First-principles data

compound  case  theory  remark  quadrupole coupling C_Q of ¹¹⁵In [MHz]
amorphous InGaZnO4  In atom (bonded to 6 O; 2.56 Å from the defect) at interstitial H (charge +1; as a hydroxyl; nearest metals Zn at 2.5 Å, In at 2.6 Å, Ga at 3.0 Å, In at 3.0 Å and In at 3.2 Å)  LAK on r2SCAN geometries  such values missed their lab check, which had only other elements; a learned potential made the glass; includes a lasting rearrangement of the glass  130